Simulation summary

MnAt$_2$ [C2/m, no. 12]; r²SCAN+D3(BJ); hole mass (harmonic mean over directions) 0.582 m_e; largest spin moment on one atom 4.636 μB
GaSiGe$_2$C$_3$N [Pm, no. 6]; TASK; hole mass (harmonic mean over directions) 0.536 m_e
NaHg$_2$GaS$_4$ (sodium mercury gallium sulfide) [I-42m, no. 121], (001)-plane biaxial strain: +2.25%; r2SCAN; hole mass (harmonic mean over directions) 0.393 m_e; energy relative to the unstrained cell 2.720 meV/atom; mean in-plane stress, positive in tension 0.773 GPa
CsRbZnFeH$_6$ [P3m1, no. 156]; PBEsol (remark: doubtful); hole mass (harmonic mean over directions) 7.342 m_e